HSE06 predicts that Fe substituting for Si in β-Si3N4 (charge +1, spin 5/2, about Cs symmetry, nucleus: N with 2 Si at 1.70 to 1.72 Å and 1 Fe at 1.84 Å, 1.84 Å from the atom with the most spin, mean of 2 alike) (remark: a state with opposed spins is lower; not HSE06's ground state) has a principal ¹⁴N hyperfine value (smallest in size) of 1.52 MHz, a principal ¹⁴N hyperfine value (middle in size) of 2.01 MHz, a principal ¹⁴N hyperfine value (largest in size) of 5.30 MHz and a core-polarization part of the isotropic ¹⁴N hyperfine coupling of -1.20 MHz.
HSE06 gives N substituting for O in rutile GeO2 (charge +2, spin 1/2, about C1 symmetry, nucleus: N with 1 O at 1.41 Å and 2 Ge at 1.86 to 2.04 Å, part of the defect and with the most spin) (remark: this charge is never the stable one) a principal ¹⁴N hyperfine value (smallest in size) of 1.77 MHz, a principal ¹⁴N hyperfine value (middle in size) of 3.99 MHz, a principal ¹⁴N hyperfine value (largest in size) of 131 MHz and a core-polarization part of the isotropic ¹⁴N hyperfine coupling of -43.4 MHz.